Calculated properties

According to DD-PBE0 on HSE06 geometries, the Ti-C pair (Ti_Zr–C_O) in monoclinic ZrO2 (P2_1/c, #14) (charge +1, spin 1/2, on the O site with 3 Zr at a mean 2.09 Å, about C1 symmetry, nucleus: Zr with 7 O at 2.03 to 2.38 Å, 3.16 Å from the atom with the most spin) (remark: hardly checked against measurements for such a metal; this charge is never the stable one; the isotropic part is numerically unsure by about 3 MHz; the isotropic part lacks core polarization) has an isotropic ⁹¹Zr hyperfine coupling a of -9.79 MHz.